First-principles data

With r²SCAN, we obtain for YPt4ZnAl2 (space group R-3m) an imaginary dielectric function ε2 (interband only) at 0.5 eV of 31, an imaginary dielectric function ε2 (interband only) at 0.75 eV of 48, an imaginary dielectric function ε2 (interband only) at 1 eV of 38, an imaginary dielectric function ε2 (interband only) at 1.25 eV of 38, an imaginary dielectric function ε2 (interband only) at 1.5 eV of 29 and an imaginary dielectric function ε2 (interband only) at 2 eV of 21. Calculations on HfZrSb (space group P4/nmm) with r²SCAN yield an imaginary dielectric function ε2 (interband only) at 3 eV of 13 and an imaginary dielectric function ε2 (interband only) at 5 eV of 9.5.